Compound, System, Functional, Remark, Electron barrier (interface that the polarization points away from) [eV], Electron barrier (interface that the polarization points toward) [eV], Hole barrier (interface that the polarization points away from) [eV], Hole barrier (interface that the polarization points toward) [eV]
zero-bias MIM junction of FE Hf₀.₅Zr₀.₅O₂(111) (Pca2_1) with Ru(0001) on both sides, "6 cation planes thick, ordered alloy, hcp Ru strained to fit the film, abrupt single-domain model, polarization counted from cubic fluorite, with Ta in place of all the outermost cations and 1/2 O added for each outermost cation at its top interface, polarized toward the top interface", HSE06 band edges on the r²SCAN+rVV10 line-up, this method missed its lab check; the film became distorted at an interface, 2.13, 1.69, 3.59, 4.04
a shorted capacitor of polar (Pca21) Hf0.5Zr0.5O2 (001) between W(110) electrodes, "8 cation planes thick, ordered alloy, bcc W strained to fit the film, abrupt single-domain model, polarization counted from cubic fluorite, with 1/2 O removed and 1/2 N added for each outermost cation at its top interface, polarized toward the top interface", HSE06 band edges on the r²SCAN+rVV10 line-up, this method missed its lab check, 1.93, 1.65, 3.84, 4.13